{"compound": "InGaZnO₄", "space_group": "P2/m", "system": "Pt substitutional on Ga, row-ordered Ga/Zn, q = +2, S = 1/2, approximately C1 symmetry", "method": "DD-PBE0 on HSE06 geometries", "summed spin population Σρ(Ga) [electrons]": 0.02, "summed spin population Σρ(In) [electrons]": 0.00, "summed spin population Σρ(O) [electrons]": 0.52, "summed spin population Σρ(Pt) [electrons]": 0.45, "summed spin population Σρ(Zn) [electrons]": 0.01}
{"compound": "gaseous RuO2Br2", "system": "name: dibromodioxoruthenium", "method": "ωB97X-D3(BJ)", "charge on the Ru atom from Hirshfeld population analysis (HPA) [e]": 0.72, "Hirshfeld charge q(O) per atom [e]": -0.24, "Hirshfeld charge q(Br) per atom [e]": -0.12}
{"compound": "monoclinic Ga₂O₃", "system": "oxygen–gallium divacancy, charge 0, spin 1/2, on the Ga site with 4 O at a mean 1.84 Å and the O site with 3 Ga at a mean 1.91 Å, about Cs symmetry, nucleus: Ga with 4 O at 1.82 to 1.87 Å, 4.29 Å from the atom with the most spin", "method": "DD-PBE0 on HSE06 geometries", "⁶⁹Ga quadrupole coupling constant [MHz]": 16.2, "local spin population from Voronoi analysis [electrons]": 0.000}
{"compound": "orthorhombic Pca2₁ HfO₂", "system": "(101) film, εxx = εyy = -1%", "method": "r2SCAN", "remark": "not checked against measurements", "mean strain-clamped static permittivity, electronic plus ionic": 21.0, "εzz^S (static, z along the film normal)": 20.8, "direction-averaged optical permittivity": 4.71, "static k value along the long a-axis at fixed strain": 18.9, "ε22(0), electronic plus ionic, at fixed strain": 22.4, "static k value along the polar c axis at fixed strain": 21.7}
{"compound": "the reaction 1/2 [RuCl4]2(g) + 4 HI(g) → Ru(s) + 2 I2(g) + 4 HCl(g)", "method": "ωB97M(2) with measured sublimation enthalpies", "remark": "the same calculation in ωB97M-V missed its lab check", "298 K reaction enthalpy [eV]": -1.73}
{"compound": "aqueous acid–base equilibrium C₁₀H₁₇N₂O₈⁺ ⇌ H⁺ + C₁₀H₁₆N₂O₈", "system": "ligand, in any protonation state: ethylenediaminetetraacetate", "method": "ωB97M-V/C-PCM//B3LYP-D4 with no outer waters and a literature proton hydration energy", "remark": "the same calculation in ωB97M-V/SMD missed its lab check", "acidity constant pK_a at 25 °C": -0.8}
{"compound": "rutile-type TiO₂–ZrO₂ superlattice with (001) interfaces", "system": "I4̄ phase, 2/2 cation-layer periodicity, no external stress, ideal rutile frame with a ≤ b", "method": "PBEsol", "remark": "not checked against measurements", "unit-cell edge length a [Å]": 4.729, "length of lattice vector b [Å]": 4.729, "length of lattice vector c [Å]": 3.096, "cell volume divided by the number of formula units [Å3]": 34.63}
{"compound": "amorphous phase of In-Ga-Zn-O with 5:1:3 cation stoichiometry", "system": "O atom (bonded to 3 In and 1 Zn; 3.62 Å from the defect) at interstitial H (charge +1; as a hydroxyl; nearest metals Zn at 2.3 Å, Zn at 2.6 Å, In at 2.6 Å, In at 2.6 Å and Ga at 2.8 Å)", "method": "LAK on r²SCAN geometries", "remark": "such values missed their lab check; a learned potential made the glass", "¹⁷O quadrupolar coupling constant C_Q [MHz]": -0.70}
{"compound": "h-BN", "space_group": "P6₃/mmc", "system": "Ru interstitial", "method": "HSE06", "d_min(Ru–N), q = +2 [Å]": 2.19, "d_min(Ru–N), q = +1 [Å]": 2.23, "d_min(Ru–B), q = 0 [Å]": 2.33, "d_min(Ru–B), q = -1 [Å]": 2.11, "d_min(Ru–B), q = -2 [Å]": 2.01}
{"compound": "aqueous-phase [Ga(C₅H₇O₂)(H₂O)₄]2+", "system": "octahedral, singlet, ligand bound by 2 carbonyl O; ligand, in any protonation state: acetylacetonate", "method": "B3LYP-D4/C-PCM with no outer waters", "d(O–H) of the most positively charged hydrogen [Å]": 0.973, "zero-point energy [kJ mol⁻¹]": 559.8, "Ga coordination number": 6}
{"compound": "a-InGaO (In:Ga = 3:1)", "system": "In atom (bonded to 6 O; to 5 O without the defect; 3.70 Å from the defect) at an O vacancy holding one H (charge +1; as H on metal; the missing O was bonded to 3 In and 1 Ga; nearest metals In at 2.1 Å, In at 2.4 Å, In at 2.5 Å, Ga at 3.2 Å and Ga at 3.4 Å)", "method": "r2SCAN", "remark": "not checked against measurements; a learned potential made the glass; includes a lasting rearrangement of the glass; without the cell's charged background, about 0.2 eV higher per unit of positive charge; with the core hole its sign may differ", "initial-state ΔBE(In 1s) vs. the In mean in the defect-free film [eV]": -0.14, "initial-state ΔBE(In 1s) vs. the same atom without the defect [eV]": -0.04}
{"compound": "a-GaZnO (Ga:Zn = 5:1)", "system": "O atom (neighbours Ga at 1.82 Å (which has 3 O), Ga at 1.86 Å (4 O), Ga at 2.35 Å (5 O); 2.84 Å from the defect) at an O vacancy holding one H (charge 0; as H on metal; the missing O was bonded to 3 Ga and 1 Zn; nearest metals Ga at 1.6 Å, Ga at 1.9 Å, Ga at 2.3 Å, Zn at 2.7 Å and Ga at 3.4 Å)", "method": "r2SCAN", "remark": "not checked against measurements; a learned potential made the glass; this form is never the stable one in HSE06", "¹⁷O isotropic hfcc [MHz]": -67.0, "smallest-magnitude ¹⁷O A-tensor principal component [MHz]": -46.0, "¹⁷O hyperfine principal value (intermediate in magnitude) [MHz]": -47.0, "¹⁷O hyperfine principal value (largest in magnitude) [MHz]": -110}
{"compound": "gas-phase dissociation HfCl(OMe)2 → HfCl(OMe) + OCH3", "method": "r²SCAN-D4//ωB97X-D3(BJ)", "remark": "not checked against measurements; the spin-orbit correction may lower a closed shell slightly too much", "bond cleavage energy at 0 K [eV]": 5.17}
{"compound": "gas-phase reaction AlH(CH3)I → Al(CH3) + HI", "method": "transition-state theory on PBE0-D3(BJ) with Lindemann falloff", "remark": "the same calculation in ωB97M-V missed its lab check on main-group rates; the saddle lies below the separated products", "log10 k(T, p) in s⁻¹ for T = 300 °C, p = 100 Pa, bath gas N₂": -9.1}
{"compound": "perovskite-type GdScO₃", "system": "single-domain P21/m film, (001) orientation, biaxial strain of -3%, a ≤ b in pseudocubic notation, fixed cell at 0 K", "method": "PBEsol", "remark": "not checked against measurements", "directionally averaged static relative permittivity εr": 27.8, "static dielectric constant perpendicular to the film": 32.6, "static κ along the a axis": 20.0, "static dielectric constant along b": 30.9, "static relative permittivity along the c axis": 32.4}
{"compound": "polar orthorhombic HfO₂ (space group 29) with cation-site Sm at 6.25% and compensating O vacancies on 1.56% of the O sublattice", "system": "0 GPa, one Hf₃₀Sm₂O₆₃ quasirandom supercell, spatially uniform +P to −P switching, tetragonal pathway", "method": "r²SCAN+rVV10", "remark": "the tetragonal structure is distorted; 4f levels left out", "V‡ per cation site [Å3]": 33.69, "theoretical E_gap (at the transition state) [eV]": 4.26}
{"compound": "bare Si(100) in the p(2×2) buckled-dimer reconstruction", "system": "PH3 adsorbed, cell footprint 1.18 nm²", "method": "HSE06-D3(BJ)//r²SCAN+rVV10", "remark": "not checked against measurements", "molecular E_ads, negative for exothermic adsorption [eV]": -1.42}
{"compound": "TiN(111), with a full layer of NH in the places of the next N", "system": "reaction N-H* + Hf(NMe2)4 → N-Hf(NMe2)3* + HNMe2 (first ligand exchange), cell cross-section 0.93 nm² parallel to the surface", "method": "r²SCAN+rVV10", "remark": "crowded by its periodic images", "zero-point vibrational contribution to the activation energy out of the adsorbed precursor state [eV]": -0.11, "ΔZPE of the transition state relative to the separated reactants [eV]": -0.11}
{"compound": "amorphous SiO2 with 4.1 OH per nm²", "system": "reaction O-H* + HfCp(NMe2)3 → O-Hf(C5H5)(NMe2)2* + HNMe2 (HfCp(NMe2)3 = (cyclopentadienyl)tris(dimethylamido)hafnium) at a full inhibitor layer of 2,2,6,6-tetramethyl-3,5-heptanedione (enol) (bound by Hthd + OH* → C11H19O2* + H2O; 1.4 per nm²), less one molecule per cell,, 1.45 nm² cell", "method": "optB88-vdW//r²SCAN+rVV10", "remark": "not checked against measurements; one patch of a glass that a learned potential made; the slab has a lower form", "reaction energy from the separated reactants to the adsorbed products [eV]": -2.04, "net reaction energy with reactants and products at infinite separation [eV]": -1.76}
{"compound": "rutile MgF₂", "system": "Sb substitutional on Mg", "method": "DD-RSH-CAM", "d_min(Sb–Mg), q = -4 [Å]": 2.66, "Δr(Sb) from the lattice site, q = -4 [Å]": 1.18, "d_min(Sb–Mg), q = -5 [Å]": 2.76, "Δr(Sb) from the lattice site, q = -5 [Å]": 1.77}
{"compound": "isolated neutral Os–Os diatomic system", "system": "lowest-energy electronic solution found, vs. two non-interacting atoms", "method": "scalar-relativistic LDA", "remark": "not checked against measurements", "pair interaction energy at an interatomic distance of 0.45 Å [eV]": 7575.1, "pair interaction energy at an interatomic distance of 0.5 Å [eV]": 5316.2, "pair interaction energy at an interatomic distance of 0.6 Å [eV]": 2683.6, "pair interaction energy at an interatomic distance of 0.7 Å [eV]": 1463.2, "pair interaction energy at an interatomic distance of 0.8 Å [eV]": 831.8, "pair interaction energy at an interatomic distance of 0.9 Å [eV]": 484.5}
{"compound": "the aqueous cleavage of the Si-Si bond of Si(OSiH3)2(SiH3)-SiH3 (a cluster model of silicon under its native oxide) by HF2⁻", "system": "3 further explicit waters, etchant at 1 mol/L, associative path", "method": "LC-ωPBE-D3(BJ)/SMD//B3LYP-D4", "remark": "this method missed its lab check", "Gibbs free energy of the product complex relative to the separated reactants at 25 °C [kJ mol⁻¹]": -99.6}
{"compound": "HCl attack on a TaO(OH)₂-OTaO(OH)₂ cluster representing Ta₂O₅ with Ta–O bond rupture in aqueous medium", "system": "3 additional explicit water molecules, 1 M preassociated etchant, incoming ligand binds to the metal first", "method": "ωB97M-V/C-PCM//B3LYP-D4", "remark": "this method missed its lab check; no saddle was found, so a constrained structure stands in for it; includes the metal's uptake of water; the metal may hold too few waters; forms with a further bridge, which can be much lower, were left out", "relative free energy of TS2 at 25 °C (Ta-O cleavage, separated reactants taken as zero) [kJ mol⁻¹]": -89.3}
{"compound": "amorphous Ga-Zn oxide (Ga:Zn = 2:1)", "system": "O atom (neighbours Ga at 1.87 Å (which has 3 O), Ga at 1.87 Å (4 O), Ga at 1.93 Å (4 O); 3.18 Å from the defect) at an O vacancy (charge +1; the missing O was bonded to 2 Ga and 1 Zn; nearest metals Zn at 1.9 Å, Ga at 1.9 Å, Ga at 2.5 Å, Ga at 3.1 Å and Ga at 3.2 Å)", "method": "r2SCAN", "remark": "not checked against measurements; a learned potential made the glass; this form is never the stable one in HSE06", "¹⁷O isotropic hfcc [MHz]": -69.3, "smallest-magnitude ¹⁷O A-tensor principal component [MHz]": -58.8, "¹⁷O hyperfine principal value (intermediate in magnitude) [MHz]": -59.5, "¹⁷O hyperfine principal value (largest in magnitude) [MHz]": -89.4}
{"compound": "gaseous GaCl2(OSiMe3)⁻", "system": "doublet, anion of: dichloro(trimethylsiloxo)gallium", "method": "ωB97X-D3(BJ)", "vibrational zero-point energy [eV]": 3.203}
{"compound": "polar dissociation of an isolated RuHF₃ molecule to RuF₃⁺ and H⁻ by electron impact", "method": "B2GP-PLYP-D3(BJ)//ωB97X-D3(BJ)", "remark": "not checked against measurements; a ground state's spin is unsure", "thermochemical onset at 0 K [eV]": 12.31}
{"compound": "ordered Hf₀.₅Zr₀.₅O₂", "space_group": "Pc", "system": "defect pair of a Si substitutional on Hf and a N substitutional on O, ordered alloy, ground-state structure in each charge state", "method": "DD-r²SCAN", "remark": "not checked against measurements", "relaxation volume in charge state +2 with the Fermi level at the valence band maximum [Å3]": 2.2, "relaxation volume in charge state +2 with the Fermi level at the conduction band minimum [Å3]": 6.5}
{"compound": "one Sn atom on free-standing graphene with a Stone-Wales defect", "method": "r²SCAN+rVV10", "remark": "this method missed its lab check", "adsorption energy at the most stable site, relative to the isolated atom (positive = bound) [eV]": 1.22, "energy of the transition state for crossing the sheet, with the free atom as zero [eV]": 5.11, "E_f at the lowest-energy site (μ_Sn = bulk Sn) [eV]": 2.17, "energy at the through-sheet saddle point with respect to bulk tin [eV]": 8.50, "lowest-energy-site energy with respect to an adatom on the pristine monolayer [eV]": -0.76, "transition-state energy for passing through the sheet, relative to an adatom on the pristine sheet [eV]": 5.57}
{"compound": "amorphous phase of In-Ga-Zn-O with 1:3:2 cation stoichiometry", "system": "Ga atom (bonded to 4 O; to 6 O without the defect; 2.22 Å from the defect) at an O vacancy (charge 0; the missing O was bonded to 2 In, 1 Ga and 1 Zn; nearest metals In at 1.8 Å, In at 1.9 Å, Ga at 2.2 Å, Zn at 2.5 Å and Ga at 3.6 Å)", "method": "r2SCAN", "remark": "such values missed their lab check; a learned potential made the glass", "⁷¹Ga C_Q [MHz]": 27.0, "η (EFG)": 0.03}
{"compound": "water-induced Ge–O bond scission in the SiGe-oxide model cluster GeF₃-OSiH₃ in aqueous media", "system": "associative mechanism, in pure water, 3 extra water molecules treated explicitly", "method": "PBE0-D3(BJ)/SMD//B3LYP-D4", "remark": "this method missed its lab check", "ΔG‡(25 °C, largest rise from reactants or any earlier minimum) [kJ mol⁻¹]": 46.3, "log10 of the pseudo-first-order Eyring rate constant per bond in s⁻¹ at 25 °C in pure water": 4.7}
{"compound": "the reaction COH* → OH* + C* on Mo/Si-terminated tetragonal MoSi2(110)", "method": "rev-vdW-DF2", "remark": "this method missed its lab check", "activation energy from the adsorbed reactant [eV]": 0.85}
{"compound": "SiI₂N(CH₃)₂/TiSi₂(021) adsorption system (C49 phase, Si outermost layer, axes ordered a < c < b)", "method": "rev-vdW-DF2", "remark": "some starts fell apart, so it may be short-lived", "nitrogen–silicon bond length in the adsorbate [Å]": 1.93, "maximum Si-I bond length within the adsorbate [Å]": 2.89}